First-principles data

r2SCAN with spin–orbit coupling predicts that CB electrons in DyLi3Sb2 (P-3m1) (remark: The undoped crystal's own electrons and holes change the coefficient by 10 μV/K or more up to 10²⁰ per cm³ at 300 K, up to 10²⁰ at 600 K and up to 10²⁰ at 900 K, and the second set's often at heavier doping and lower temperature too. Those values hang on the overlap, and on giving electrons and holes the same relaxation time. r2SCAN can close a real gap. In the DFT code and without spin-orbit coupling, HSE06 gives these bands a gap of 0.12 eV) has a thermoelectric power at 900 K and a carrier density of 1e+18 cm⁻³ of -32 μV/K, a thermoelectric power at 900 K and a carrier density of 1e+19 cm⁻³ of -40 μV/K, a thermoelectric power at 900 K and a carrier density of 1e+20 cm⁻³ of -107 μV/K and a thermoelectric power at 900 K and a carrier density of 1e+21 cm⁻³ of -110 μV/K.
r2SCAN meta-GGA gives CoAsS (Pmn2_1) (for T = 300 K) an intragrain lattice thermal conductivity along a for a grain size of 100 nm of 23 W/(m·K), an intragranular κ_lat along the b axis (grain size 100 nm) of 16 W/(m·K) and a lattice thermal conductivity κL of an individual 100 nm crystallite along the c axis of 21 W/(m·K).